Calculations on a supported Pd_6 cluster on bare RuO2(110) (most stable flat-lying geometry) with PBEsol (remark: the slab's magnetism may be an artefact) yield a minimum Pd–Pd distance within the cluster of 2.48 Å, a nearest-neighbor distance to a surface O atom of 2.06 Å, a total Bader charge of the cluster of 1.19 e, a μ_spin(cluster), Hirshfeld of 0.0 μB and a metal–support adhesion energy of the whole cluster, with the free cluster held in its adsorbed shape (positive if bound) of 9.29 eV. With r2SCAN+rVV10, we obtain for a supported Pd_3 cluster on 1L PtSe2 (1T polytype) (most stable flat-lying geometry) a minimum Pd–Pd distance within the cluster of 2.85 Å, a nearest-neighbor distance to a surface Se atom of 2.45 Å, a total Bader charge of the cluster of 0.22 e, a μ_spin(cluster), Hirshfeld of 0.0 μB and a metal–support adhesion energy of the whole cluster, with the free cluster held in its adsorbed shape (positive if bound) of 5.58 eV.